GaLiH4 (Cmcm) | DFT-r2SCAN | density: 1.99 g/cm3 | E_hull (compound itself excluded from the hull): 15 meV per atom | cohesive energy: 2.44 eV per atom
cubic SrRbCl3 | r2SCAN+rVV10 | atomic volume: 35.2 A^3/atom
full-Heusler FeCo2Si | DFT-r2SCAN | B0: 227 GPa
YLa3O6 (R-3) | DFT-r2SCAN | density: 5.71 g/cm3 | E_hull (compound itself excluded from the hull): 4 meV per atom | cohesive energy: 7.02 eV per atom